Computed values

- the reaction cyclo[CH(SiCl3)CHCHCHCH]* → cyclo[CH(SiCl2)CHCHCHCH]* + Cl* on Si-terminated tetragonal MoSi2(112): rev-vdW-DF2 Si-Cl distance in the transition state (breaking bond) 2.53 Å, magnitude of the transition state's imaginary frequency (rigid slab) 162 cm-1, net Bader charge on the adsorbate in the transition state -0.80 e, zero-point correction to the forward barrier -0.06 eV
- a-Ga2O3, Ga atom (bonded to 5 O; to 4 O without the defect; 3.67 Å from the defect) at an O vacancy (charge 0; the missing O was bonded to 3 Ga; nearest metals Ga at 1.6 Å, Ga at 1.6 Å, Ga at 1.9 Å, Ga at 3.4 Å and Ga at 3.5 Å): LAK on r²SCAN geometries (remark: such values missed their lab check; a learned potential made the glass) quadrupole coupling C_Q of ⁷¹Ga -33.4 MHz
- Al2O3 (R-3c), corundum-type structure, in shear on (0001) along [2-1-10], other stresses relaxed: DFT-r2SCAN shortest Al-O distance (among the unstrained crystal's neighbours, at the highest stress) 1.8 Å, longest Al-O distance (among the unstrained crystal's neighbours, at the highest stress) 2.37 Å
- wurtzite AlN with Lu on 8.33% of the cation sites, (0001) film at +2% biaxial strain, one quasi-random Al44Lu4N48 cell: DFT-PBEsol (remark: the same calculation in r2SCAN+rVV10 missed its lab check) electromechanical coupling kt² 16.9 %